r2SCAN+rVV10 run on aluminum(III) oxide (Al2O3) [Pbcn], Zr substituting for Al, 1-in-16 replacement (remark: doubtful: the cell isn't fully relaxed) finished: energy of substitution = 2.11 eV